Q: What does r2SCAN meta-GGA give for K2ZnSi2O6 (space group C2221)?
A: The static dielectric constant is 7.4.

Q: What does r2SCAN meta-GGA give for Zn2TiON2 (space group Cmc2_1)?
A: The static dielectric constant is 12.5.